DFT results

When hexagonal B2NP (P-6m2) is calculated with rVV10 (remark: without LO-TO splitting), the highest optical phonon frequency at Γ is 1328 cm-1.